formula & symmetry & case & method & remark & cell volume per atom [Å³/atom] \\
\hline
MnPt$_4$Zn$_3$ & Pmmm, No. 47 & - & r²SCAN & - & 14 \\
SrCaO$_2$ & P$\bar{3}$m1, No. 164 & - & HSE & - & 15 \\
Ti$_8$Co$_3$Cu$_5$ & P4mm, No. 99 & - & r²SCAN & - & 14 \\
Mg$_2$SnSiN$_4$ & I$\bar{4}$2m, No. 121 & +1% uniaxial strain along [001] & GGA-PBEsol & - & 12 \\
Li$_2$ThBi$_2$ & P$\bar{3}$m1, No. 164 & at 3 GPa & GGA-PBEsol & - & 26 \\
Na₂InBiI₆ & R3 & (0001)-plane biaxial strain: +1% & GGA-PBEsol & - & 41 \\
Ni$_2$Au$_3$CuSn$_6$ & P$\bar{3}$1c, No. 163 & at 4 GPa & r²SCAN & - & 19 \\
Pt$_7$Ni & Fm$\bar{3}$m, No. 225 & -2% uniaxial strain along [111] & HSE & doubtful & 15 \\
K$_5$AgO$_2$Se & P4/mmm, No. 123 & - & GGA-PBEsol & - & 28 \\
Zn$_2$GePbP$_4$ & I$\bar{4}$, No. 82 & - & r²SCAN & - & 22 \\
MoNiAg$_2$Al$_6$ & Amm2, No. 38 & at 3 GPa & PET-MAD-S 1.6 (machine-learned potential) & - & 15 \\
TiNiCo2 & P4/mmm & - & EAM (force field) & - & 12 \\